Calculated properties

GGA-PBE gives KScSn2O6 (space group P4/mmm) a density ρ of 5.287 g/cm³, an average nearest-neighbor distance of 2.169 angstrom, a cell parameter a of 4.022 angstrom, a lattice constant c of 8.107 angstrom and an average Sn-site bond length (6 nearest neighbors) of 2.039 angstrom. LDA gives In4Sb3P (space group P-43m, cubic) (+1.5% uniaxial deformation along [110]) a density ρ of 5.667 g/cm³, an average nearest-neighbor distance of 2.659 angstrom, a d_min(Sb–first shell) of 2.776 angstrom, a longest Sb–neighbour distance in the first coordination sphere of 2.788 angstrom and an average strain perpendicular to the loading direction of -0.453 %. GGA-PBE predicts that CaLaTa2O6 (space group Fm-3m) has a density ρ of 7.974 g/cm³, an average nearest-neighbor distance of 2.192 angstrom, a cell parameter a of 8.095 angstrom and an average Ta-site bond length (6 nearest neighbors) of 2.024 angstrom. LDA gives Zr2CN (space group R-3m, rhombohedral) a density ρ of 7.146 g/cm³, an average nearest-neighbor distance of 2.294 angstrom, a cell parameter a of 3.248 angstrom, a lattice constant c of 15.90 angstrom and an average Zr-site bond length (6 nearest neighbors) of 2.296 angstrom. GGA-PBEsol predicts that ZrNbCSi (space group R3m, rhombohedral) has a density ρ of 6.315 g/cm³, an average nearest-neighbor distance of 2.340 angstrom, a cell parameter a of 3.204 angstrom, a lattice constant c of 19.89 angstrom and an average Zr-site bond length (3 nearest neighbors) of 2.262 angstrom. GGA-PBEsol predicts that In3PSb2 (space group Imm2, orthorhombic) has a density ρ of 5.478 g/cm³, an average nearest-neighbor distance of 2.643 angstrom, a cell parameter a of 4.458 angstrom, a unit-cell edge length b of 13.38 angstrom, a lattice constant c of 6.290 angstrom and an average In-site bond length (4 nearest neighbors) of 2.733 angstrom. GGA-PBEsol predicts that InGa3N4 (space group Amm2) has a density ρ of 6.380 g/cm³, an average nearest-neighbor distance of 1.968 angstrom, a cell parameter a of 3.261 angstrom, a unit-cell edge length b of 6.543 angstrom, a lattice constant c of 9.270 angstrom and an average N-site bond length (4 nearest neighbors) of 2.004 angstrom. GGA-PBE gives Sr2ZrSnO6 (space group P4/mmm, tetragonal) a density ρ of 5.622 g/cm³, an average nearest-neighbor distance of 2.236 angstrom, a cell parameter a of 5.844 angstrom, a lattice constant c of 4.162 angstrom and an average Sr-site bond length (12 nearest neighbors) of 2.929 angstrom. rev-vdW-DF2 predicts that NbSbI (space group P-6m2) has a density ρ of 7.424 g/cm³, an average nearest-neighbor distance of 2.856 angstrom, a cell parameter a of 3.468 angstrom, a lattice constant c of 14.67 angstrom and an average Nb-site bond length (6 nearest neighbors) of 2.856 angstrom. rev-vdW-DF2 predicts that MgGeO2 (space group Cm) has a density ρ of 4.406 g/cm³, an average nearest-neighbor distance of 1.960 angstrom, a cell parameter a of 4.515 angstrom, a unit-cell edge length b of 4.346 angstrom, a lattice constant c of 9.941 angstrom and a β (conventional cell) of 94.90 deg. GGA-PBE predicts that MgCd2GeO4 (space group Amm2, orthorhombic) has a density ρ of 5.574 g/cm³, an average nearest-neighbor distance of 2.037 angstrom, a cell parameter a of 3.711 angstrom, a unit-cell edge length b of 6.642 angstrom and an average Ge-site bond length (4 nearest neighbors) of 1.962 angstrom. r²SCAN predicts that AlW (space group P3m1, trigonal) has a density ρ of 11.16 g/cm³, an average nearest-neighbor distance of 2.763 angstrom, a cell parameter a of 2.817 angstrom, a lattice constant c of 13.70 angstrom and an average Al-site bond length (12 nearest neighbors) of 2.803 angstrom.